Calculated properties

We ran r2SCAN on SrSF [C2/m, No. 12] and found that its elastic constant (C11) is 98.9 GPa, its elastic constant (C12) is 35.3 GPa, its elastic constant (C13) is 33.5 GPa, its elastic constant (C22) is 109 GPa, its elastic constant (C23) is 36.3 GPa and its elastic constant (C33) is 64.8 GPa. When Co3(P2O7)2 [P2_1/c, No. 14] is calculated with r2SCAN+U, the hole mass (along a) is 1.1 m_e and the hole mass (along b) is 32 m_e. When Zr3Ni5 [Cmcm, No. 63] is calculated with r2SCAN, the states at the Fermi level is 0.68 per eV per atom. When Rb2La2PuO6 [C2/m, No. 12] is calculated with r2SCAN+U, the energy of formation is -3.05 eV/atom.